Simulation summary

Ga2Te2S in Cc by r2SCAN+rVV10 => first-order pressure coefficient of the electronic gap -70.4 meV/GPa, computed band gap volume deformation potential 2.08 eV, computed direct band gap deformation potential ∂Eg,dir/∂ln V 2.08 eV, bulk modulus (K) 29.5 GPa